According to r2SCAN+rVV10, Ca<sub>3</sub>InN in Pm-3m has a ρ<sub>calc</sub> of 3.50 g/cm³, an energy above the lowest-energy combination of other phases of 50 meV per atom, a cohesive energy of 3.62 eV/atom and a N(E<sub>F</sub>) of 0.57 per eV per atom.